Simulation summary

A Ru atom (bonded to 8 C, and to W of the surface) of intact adsorbed RuCpEt(CO)2 on bare W(110) (coverage 0.88 per nm²) was studied in r²SCAN+rVV10, where its min. Ru-C bond distance equals 2.06 Å, its largest bonded Ru–C distance equals 2.30 Å, its bond length between adsorbate Ru and surface W equals 2.76 Å and its height above the topmost non-hydrogen atom of the adsorbate-free surface equals 2.4 Å.
Substitutional Nb on the Zr site complexed with substitutional F on the O site (Nb_Zr–F_O) in m-ZrO2 (charge 0, spin 1, on the O site with 3 Zr at a mean 2.09 Å, about C1 symmetry, nucleus: O with 3 Zr at 2.14 to 2.24 Å and 1 Nb at 2.18 Å, 2.18 Å from the atom with the most spin) was studied in DFT-HSE06, where its atomic p spin population ρp (PAW sphere) equals 0.009 electrons.
A C atom (in C11H20O2; bonded to 2 C and O) of reacted 2,2,6,6-tetramethyl-3,5-heptanedione (enol) (inserted into a surface Si-N bond) on a-Si3N4 with 4.3 NH2/nm² and 4.3 NH/nm² (adsorbed at an areal density of 0.43/nm²) was studied in HSE06 ΔSCF on r²SCAN+rVV10 geometries (remark: not checked against measurements; one small patch, and a learned potential made the glass; the surface is metastable, as it has a lower form; other products may be lower), where its core-level C 1s binding-energy shift (relative to C bonded to O and 2 C in gaseous Hthd, 1.32, 1.37 and 1.51 Å from its heavy neighbours) equals -2.12 eV.
A Ga atom (bonded to 4 O; 3.85 Å from the defect) at an O vacancy (charge 0; the missing O was bonded to 1 In, 1 Ga and 2 Zn; nearest metals Zn at 1.8 Å, In at 1.9 Å, Zn at 1.9 Å, Ga at 2.5 Å and Zn at 3.4 Å) in amorphous In-Ga-Zn-O (In:Ga:Zn = 1:1:2) was studied in HSE06 on r²SCAN geometries (remark: such values missed their lab check; a learned potential made the glass), where its NQCC C_Q for Ga-71 equals 12.7 MHz.
Pd_Zr at the (111) CTB with a cation twin plane in ZrN (Fm-3m, No. 225) was studied in DFT-r2SCAN, where its Bader charge of Pd at the site nearest the fault plane equals -0.02 e, its distance between palladium and its closest atom, for Pd on the site nearest the fault plane equals 2.234 Å, its net atomic charge of Pd from Bader analysis, far from the fault equals 0.04 e, its distance between Pd and its closest neighboring atom, far from the fault equals 2.141 Å and its relaxation volume at a bulk-like site far from the fault plane equals 2.7 Å^3.
Substitutional Zn on the Ga site (Zn_Ga) in beta-Ga2O3 (C2/m, No. 12) (4-coordinate Ga site, mean Ga–O bond length 1.84 Å, spin-only moments 1 μB (charge 0) and 0 μB (charge -1), charge -1 in a higher-lying local minimum) was studied in DD-r²SCAN (remark: the host also self-traps holes; such barriers missed their lab check, and real ones can be far lower), where its hole capture barrier from Marcus theory (initial charge state -1) equals 0.04 eV.
Within RPBE ΔSCF on r²SCAN+rVV10 geometries, a surface Cu atom (bonded to H and 9 Cu; level with the adsorbate-free surface's top heavy atom; one of 6 alike) beside the adsorbed product of the step SiH2* → SiH* + H* (earlier: SiH4 dissociates at its bond to H, then the fragment gives H to the face) on adsorbate-free Cu(111) (adsorbed at an areal density of 1.14/nm²) (remark: its lab check passed, but had no case like this; the product may have lower forms) is found to have a Cu 2p3/2 BE (vs. EF, one-point calibration to experiment) of 932.69 eV and a ΔBE(Cu 2p3/2) vs. the substrate peak of -0.12 eV.
Within rev-vdW-DF2, SiH3Cl* → SiH3* + Cl* over Si-terminated TaSi2(10-12) in the presence of 7.9 CH3O per nm² (surface cell area 1.53 nm²) (remark: this method missed its lab check on clean surfaces' barriers; the layer has a lower arrangement that the search missed; the surface itself rearranges; the search may have missed a lower arrangement of the layer; may include a further rebuilding of the surface; any barrier to entering the layer is left out; no saddle, and the path may rise further) is found to have a top of the proposed energy profile, with the gas-phase reactant as the zero of energy of -0.01 eV.
Within PBE0-D3(BJ)//ωB97X-D3(BJ), gaseous GaCl(NMe2) (name: chloro(dimethylamido)gallium) (remark: not checked against measurements; the ion is at best metastable) is found to have an adiabatic ionization energy of 7.24 eV.
The reaction O(g) → O(surface) on initially bare GaAs(110), after adsorbing 4.4 O per nm² (1.35 nm² cell) was studied in rev-vdW-DF2//r²SCAN+rVV10 (remark: r2SCAN+rVV10 missed its lab check on metals; a rebuilt layer, which a real surface needn't reach), where its average ΔE of reaction over the coverage range from zero to the present coverage equals -5.58 eV.
Within DFT-r2SCAN, an O atom (bonded to 2 In and 2 Zn; to 1 In and 3 Zn without the defect; 2.90 Å from the defect) at interstitial H (charge -1; as a hydroxyl; nearest metals Zn at 2.3 Å, Zn at 2.5 Å, In at 2.6 Å, In at 2.6 Å and In at 2.8 Å) in amorphous In-Zn oxide (In:Zn = 1:2) (remark: such values missed their lab check; a learned potential made the glass; it may ionize in a larger cell; metals trap two of the electrons, and in HSE06 such forms are almost never as stable as charge +1; includes a lasting rearrangement of the glass) is found to have an oxygen-17 quadrupolar coupling C_Q of -2.84 MHz and an electric-field-gradient (EFG) asymmetry η of 0.57.
Within ωB97X-D3(BJ), gaseous Ti(NMe2)3(SMe) (name: tris(dimethylamido)(methanethiolato)titanium) is found to have a max. bond angle N-Ti-S of 113 deg.
Within HSE06 on r²SCAN geometries, a Zn atom (neighbours O at 1.92, 1.97 and 2.07 Å; H at 1.61 Å; nearest metal Zn at 2.76 Å; 1.61 Å from the defect) at interstitial H (charge -1; as H on metal; nearest metals Zn at 1.6 Å, Zn at 1.7 Å, Zn at 2.7 Å, Zn at 2.9 Å and Zn at 3.0 Å) in amorphous Ga-Zn oxide (Ga:Zn = 1:5) (remark: such values missed their lab check; a learned potential made the glass; usually not the lowest form at this charge; includes a lasting rearrangement of the glass) is found to have an electric quadrupole interaction constant C_Q(⁶⁷Zn) of 22.4 MHz and an electric-field-gradient (EFG) asymmetry η of 0.33.
Within DFT-HSE06, N on Ge's site with added H near the interface of pseudomorphic Si0.5Ge0.5 on Si(001) (3.1 angstroms inside the Si0.5Ge0.5 from interface 1) (remark: one site in one model; one charge is only metastable; the passivant doesn't stay bonded at the defect; this method missed its lab check) is found to have an E(-1/-2) − EV, with EV of Si0.5Ge0.5 of 1.28 eV.
Within r²SCAN molecular dynamics, the recoil ejection of GaCl from the surface of OH-terminated a-InGaZnO4, reconstructed, with 5.2 Cl/nm² substituted for OH (kick along the outward normal to the group GaCl as a whole with ligands that it shared with its neighbours, which has 3 Ga-O and 1 Cl-In bonds to the surface and whose Ga lies 3.27 Å below the highest atom, 1.16 nm² cell at 0 K, one trajectory after a recoil of 15.49 eV) (remark: a learned potential made the glass) is found to have an instantaneous restoring force experienced by the GaCl moiety at time 10.3 fs of 5.27 eV/Å, an instantaneous restoring force experienced by the GaCl moiety at time 20.8 fs of 6.44 eV/Å, an instantaneous restoring force experienced by the GaCl moiety at time 32.8 fs of 4.48 eV/Å, an instantaneous restoring force experienced by the GaCl moiety at time 46.3 fs of 2.51 eV/Å, an instantaneous restoring force experienced by the GaCl moiety at time 61.3 fs of 2.07 eV/Å and an instantaneous restoring force experienced by the GaCl moiety at time 79.3 fs of 2.06 eV/Å.
A free-standing [100] NW (diameter 1.71 nm) of NbP (I4_1md, No. 109) (48 atoms per unit cell, composition Nb24P24) was studied in RPBE on rescaled r²SCAN geometries, where its maximum atomic magnetic moment equals 0.60 Bohr magnetons, its lowest site magnetic moment (largest moment taken as positive) equals -0.41 Bohr magnetons and its net total of the atom-resolved magnetic moments (48-atom cell) equals 1.10 Bohr magnetons.